trigonal Zr6RhSb2 (P31m, no. 157)
functional: r2SCAN+SOC
density of states within about 0.4 eV of the Fermi energy: 0.748 states/eV per atom

Ca8BiSb5 (I-4), In substituting for Sb (site 1 of 2), 1 in 10
functional: AM05
density of states within about 0.4 eV of the Fermi energy: 0.341 states/eV per atom